Simulation summary

Compound & System & Functional & Remark & Segregation energy from a substitutional site in bulk Rh (negative if bound) [eV] \\
\hline
Sn at the Σ5 symmetric tilt grain boundary on the (310) plane with [001] tilt axis in fcc Rh & substitutional at a Rh site 0.6 Å from the GB plane, one solute per 0.91 nm² & DFT-r2SCAN & this method missed its lab check & -0.40 \\